Simulation summary

| Crystal | Space group | System | Functional | Remark | Surface energy per unit area [J/m2] |
|---|---|---|---|---|---|
| cubic Lu<sub>6</sub>Mn<sub>23</sub>(111) slab | Fm-3m | - | r²SCAN | - | 1.69 |
| cubic Mg<sub>3</sub>InN(211) slab | Pm-3m | - | r²SCAN | - | 1.08 |
| stannite-type silver zinc tin sulfide(001) slab | - | - | r2SCAN+rVV10 | - | 0.51 |
| CaHoV2O6 | Pc | (11-3) surface | r²SCAN | - | 1.38 |
| orthorhombic TaNiB<sub>2</sub>(101) slab | Pnma | ISPIN = 1 | r²SCAN | - | 3.09 |
| monoclinic LiBeN(100) slab | P2<sub>1</sub>/c | - | r²SCAN | - | 0.69 |
| NaP4N7 | C2/c | (31-1) surface | r²SCAN | perhaps lowered by a distortion | 1.57 |
| tetragonal AlZrTaO<sub>6</sub>(110) slab | P4<sub>2</sub>nm | - | r²SCAN | - | 1.06 |